| Formula | Space group | Case | Functional | Result |
|---|---|---|---|---|
| BaAl2ZrO6 | R32 | at 6 GPa | DFT-r2SCAN | lattice constant a 5.295 Å; lattice constant c 12.97 Å; density 5.989 g/cm³; mean distance to the nearest neighbour 1.977 Å; shortest distance from Al to its first shell of neighbours 1.853 Å; longest distance from Al to its first shell of neighbours 1.984 Å |
| triclinic C10H2F4O2Se | P-1 | - | rVV10 | formation energy -0.46 eV/atom |